We ran r2SCAN+rVV10 on CH2F2 adsorbed on α-cristobalite SiO2(101) with 2.4 –OSi(CH3)3 and 2.4 –OH per nm² (0.61 intact molecules per nm²) (remark: one of several forms of this termination) and found that its shortest hydrogen bond donated by surface O-H groups, H···F distance is 1.93 Å, its maximum change in C–F bond length upon adsorption is 0.017 Å and its maximum change in C–H bond length upon adsorption is -0.002 Å.
When phenol adsorbed on Si(100)-(2×1), with one OH and one H on each dimer, and every OH on the same side of the row (0.85 intact molecules per nm²) is calculated with r2SCAN+rVV10, the O-H(surf)···O hydrogen bond length (shortest, H···O) is 1.73 Å and the maximum change in O–H bond length upon adsorption is 0.020 Å.
When HCOOH on hydroxylated α-Al2O3(0001) with 15.3 bridging OH per nm² (0.73 intact molecules per nm²) is calculated with r2SCAN+rVV10, the r_min(H···O), hydrogen bond O–H···O with adsorbate as H donor is 1.43 Å, the maximum change in O–H bond length upon adsorption is 0.095 Å, the maximum change in C–O bond length upon adsorption is -0.042 Å and the maximum change in C–H bond length upon adsorption is 0.003 Å.
We ran r2SCAN+rVV10 on PhSH adsorbed on TiN(111), with a full layer of O in the places of the next N, and H on one O in three (1.08 intact molecules per nm²) (remark: an idealized termination) and found that its shortest hydrogen bond donated by surface O-H groups, H···S distance is 2.30 Å and its maximum change in S–C bond length upon adsorption is 0.013 Å.